DFT results

Au2Al (I41/amd, #141), (001)-oriented surface, 11.4 Å film by PET-OMAD-S (machine-learned potential) → surface energy 0.71 J/m²
PtPd4 (I4/m, #87) by HSE12s → density of states within about 0.2 eV of the Fermi level 1.327 states/eV per atom